Simulation summary

Pt<sub>2</sub>Ge (I4/mmm) by DFT (PBEsol) => logarithmic mean energy of the phonons that couple 8.6 meV, product of λ and the phonons' mean square energy 46 meV²
AuThSi (P-6m2) by DFT (PBEsol) => logarithmic mean energy of the phonons that couple 7.8 meV, London penetration depth without defects 83 nm, coherence length without defects 22 nm, spread of the superconducting gap over the Fermi surface 22 %, product of λ and the phonons' mean square energy 187 meV²